Computed values

Formula & System & Theory & Remark & d_min(Ru_ads-Mo_surf) [angstrom] \\
\hline
Ru(EtCp)2 adsorbed on bare Mo(110) & coverage 0.89 per nm², intact & rev-vdW-DF2 & partly dissociated, with a bond stretched by over 18% & 2.66 \\